Calculated properties

Q: What does r2SCAN+rVV10 give for the reaction NH3(g) → NH2* + H* (dissociative adsorption; NH2 goes to the Ga adatom and H to the N rest atom) at an adatom and the nearest rest atom (bare Ga and bare N) on clean Ga-adatom GaN(000-1)-(2×2) surface (1.05 nm² cell)?
A: The zero-point correction to the activation barrier (from the adsorbed state) is -0.14 eV, the zero-point correction to the transition-state energy (relative to the separated reactants) is -0.01 eV, the zero-point correction to the adsorption energy before reaction is 0.13 eV and the zero-point correction to the reaction energy (from the separated reactants to the product) is 0.08 eV.